Simulation summary

When the reaction O-Ge(OEt)3* + Sb(SiMe3)3 → O-Ge(OEt)2(Sb(SiMe3)2)* + SiMe3(OEt) (ligand swap with a co-reactant; following O-H* + Ge(OEt)4 → O-Ge(OEt)3* + EtOH; the grafted Ge is bonded to one O of the surface) on α-cristobalite SiO2(101) with 4.9 single silanols per nm² (1.63 nm² cell) is calculated with ωB97M-V//r2SCAN+rVV10 (remark: not checked against measurements), the adsorption energy before reaction (negative if bound) is -0.86 eV, the reaction energy ΔE, separated reactants → separated products is -1.09 eV, the reaction energy at the most stable site found, from separated reactants to separated products is -1.38 eV, the E(adsorbed products) − E(separated reactants), before desorption is -1.99 eV and the energy required to desorb the gaseous product is 0.90 eV.

When the reaction N-H* + ZrCl4 → N-ZrCl3* + HCl (first ligand exchange) on AlN(101̄0) passivated with one NH₂ group per top-layer Al and one H atom per top-layer N (lateral cell size 0.93 nm²) is calculated with r2SCAN+rVV10 (remark: not checked against measurements), the reactant adsorption energy (negative if bound) is -2.10 eV.

When the reaction O-H* + ZrCp(NMe2)3 → O-Zr(C5H5)(NMe2)2* + HNMe2 (first ligand exchange) on hydroxylated m-HfO₂ ((1̄11)) with surface densities of 2.3 terminal OH, 2.3 bridging OH and 2.3 H₂O per nm² (lateral cell area of 1.31 nm²) is calculated with HSE06-D3(BJ)//r2SCAN+rVV10 (remark: not checked against measurements), the adsorption energy before reaction (negative if bound) is -1.25 eV, the reaction energy ΔE, separated reactants → separated products is -1.84 eV and the E(adsorbed products) − E(separated reactants), before desorption is -1.42 eV.

When the etch step PF3(g) → F (on 1 Si) + PF2 (on 1 C) (PF3 breaking its P-F bond) on unpassivated 4H-SiC(112̄0) (A = 1.07 nm² per surface cell) is calculated with ωB97M-V//r2SCAN+rVV10 (remark: not checked against measurements), the adsorption energy before reaction (negative if bound) is -0.70 eV and the reaction energy from the separated reactants to the product is -2.64 eV.

We ran ωB97M-V//r2SCAN+rVV10 on the reaction O-H* + InMe2(OiPr) → O-InMe(OiPr)* + CH4 (first ligand exchange) on bixbyite-structure In₂O₃(111) surface hydroxylated with 3.4 bridge-bonded OH per nm² (lateral cell area of 1.78 nm²) (remark: not checked against measurements) and found that its adsorption energy before reaction (negative if bound) is -2.83 eV, its reaction energy ΔE, separated reactants → separated products is -2.35 eV, its E(adsorbed products) − E(separated reactants), before desorption is -2.57 eV and its energy required to desorb the gaseous product is 0.23 eV.

We ran rev-vdW-DF2//r2SCAN+rVV10 on the etch step (*N)2Si(OH)2 + HF(g) → (*N)SiF(OH)2 + *NH (HF breaking the Si-N back bond; once the site has reacted with 1 H2O; the site also has a dative bond to *NH2) on (0001)-oriented β-Si₃N₄ covered by NH₂ and NH species at respective areal densities of 6.0 and 6.0 per nm² (1.50 nm² slab model) (remark: not checked against measurements) and found that its reactant adsorption energy (negative if bound) is -0.81 eV.

We ran r2SCAN+rVV10 on the etch step (*Si)2(*SiH)Si• + IF5(g) → (*Si)2(*SiH)SiF + IF4(g) (the dangling bond taking F from IF5) on (2×1)-reconstructed Si(100) surface with each dimer atom capped by a single H (1.18 nm² slab model) (remark: not checked against measurements) and found that its reactant adsorption energy (negative if bound) is -0.34 eV.

We ran rev-vdW-DF2//r2SCAN+rVV10 on the reaction Ga(C2H5)3(g) → Ga(C2H5)2* + C2H5* (dissociative adsorption; Ga(C2H5)2 goes to the P atom and C2H5 to the In atom) at two bonded surface atoms (bare In and bare P) on pristine InP(110) (lateral cell size 1.47 nm²) (remark: not checked against measurements) and found that its reactant adsorption energy (negative if bound) is -1.34 eV and its reaction energy relative to the separated reactants is -1.34 eV.

When the ligand transfer F* + AlH(CH3)2 → H* + AlF(CH3)2, which hands H to a top Hf atom (originally bonded to 6 F) on HfF₄ (100) surface (A = 1.52 nm² per surface cell) is calculated with r2SCAN+rVV10 (remark: not checked against measurements), the adsorption energy before reaction (negative if bound) is -1.92 eV, the overall reaction energy, separated reactants to separated products is 0.46 eV, the energy of the adsorbed products relative to the separated reactants, before desorption is -1.65 eV and the E_des(product) is 2.11 eV.

We ran r2SCAN+rVV10 on the reaction HCl(g) → Cl* + H* (dissociative adsorption) at the two atoms of one dimer (bare As and bare As) on clean c(4×4)β-reconstructed AlAs(001) surface (site on the central dimer of its block, 1.28 nm² cell) (remark: not checked against measurements) and found that its reactant adsorption energy (negative if bound) is -0.20 eV and its reaction energy relative to the separated reactants is 0.51 eV.

When the reaction GeH3C4H9(g) → GeH2C4H9* + H* (dissociative adsorption; GeH2C4H9 goes to the Ge adatom and H to the Ge rest atom) at an adatom and the nearest rest atom (bare Ge and bare Ge) on clean Ge(111)-2×2 adatom surface (lateral cell area of 1.66 nm²) is calculated with r2SCAN+rVV10 (remark: not checked against measurements), the adsorption energy before reaction (negative if bound) is -0.49 eV and the reaction energy relative to the separated reactants is -1.27 eV.

We ran r2SCAN+rVV10 on the ligand transfer F* + In(CH3)3 → CH3* + InF(CH3)2, which hands CH3 to a top Mg atom (originally bonded to 5 F) on MgF₂ (110) surface (A = 1.58 nm² per surface cell) (remark: not checked against measurements) and found that its adsorption energy before reaction (negative if bound) is -1.28 eV.